Simulation summary

formula; space group; case; functional; remark; result
Y₂Ba₂O₅; No. 12; Co interstitial defect; r²SCAN; for that concentration alone, with the framework broken; binding energy of one added Co atom -3.21 eV
PdWTi₂; No. 123; Co interstitial defect; r²SCAN; -; "binding energy of one added Co atom -2.86 eV; volume that one added Co atom takes up 14.8 Å³; change of the cell's net moment with one Co atom added 0.00 μB"
Ir₂Fe; No. 71; Co interstitial defect; r²SCAN; -; "binding energy of one added Co atom -3.69 eV; volume that one added Co atom takes up 14.9 Å³; change of the cell's net moment with one Co atom added 3.53 μB"
Zr₂GeN; No. 194; Co interstitial defect; r²SCAN; -; "binding energy of one added Co atom -0.41 eV; volume that one added Co atom takes up 8.2 Å³; change of the cell's net moment with one Co atom added 0.00 μB"
GaHf₂C; No. 194; Co interstitial defect; GGA-PBEsol; -; "binding energy of one added Co atom -0.06 eV; volume that one added Co atom takes up 3.0 Å³; change of the cell's net moment with one Co atom added 0.00 μB"
W₂Sr₃O₉; No. 15; Co interstitial defect; r²SCAN; -; "binding energy of one added Co atom -3.14 eV; volume that one added Co atom takes up 14.5 Å³; change of the cell's net moment with one Co atom added 1.01 μB"
ScHf5; P-62m; interstitial Co; r²SCAN; -; "binding energy of one added Co atom -1.31 eV; volume that one added Co atom takes up 11.7 Å³; change of the cell's net moment with one Co atom added 0.00 μB"
chromium dinitride; No. 194; Co interstitial defect; r²SCAN; -; "binding energy of one added Co atom -6.57 eV; volume that one added Co atom takes up 15.6 Å³; change of the cell's net moment with one Co atom added 1 μB"
Ru₇Ba₂O₁₈; No. 2; Co interstitial defect; r²SCAN; may include the filling of a band; binding energy of one added Co atom 0.25 eV
Al₄In₂O₉; No. 165; Co interstitial defect; r²SCAN; with one Al atom pushed out of its site, may include the filling of a band, with the framework broken; binding energy of one added Co atom -5.41 eV
Zr3NiAs2; Pnma; interstitial Co; r²SCAN; -; "binding energy of one added Co atom -0.87 eV; volume that one added Co atom takes up 11.8 Å³; change of the cell's net moment with one Co atom added 0.00 μB"
Hf₅Si₃N; No. 193; Co interstitial defect; r²SCAN; -; "binding energy of one added Co atom -2.31 eV; volume that one added Co atom takes up 13.3 Å³; change of the cell's net moment with one Co atom added 0.00 μB"
VTi₅C₅; No. 12; Co interstitial defect; r²SCAN; -; "binding energy of one added Co atom -2.83 eV; volume that one added Co atom takes up 9.3 Å³; change of the cell's net moment with one Co atom added 0.00 μB"
YGe₆₄; No. 215; Co interstitial defect; r²SCAN; with one Ge atom pushed out of its site, with the framework broken; binding energy of one added Co atom -0.76 eV
delafossite YCuO2; R-3m; interstitial Co; r²SCAN; with one Cu atom pushed out of its site, with the framework broken; binding energy of one added Co atom -2.66 eV
AuHf₄C₂N; No. 166; Co interstitial defect; r²SCAN; -; "binding energy of one added Co atom -1.09 eV; volume that one added Co atom takes up 9.3 Å³; change of the cell's net moment with one Co atom added 1.58 μB"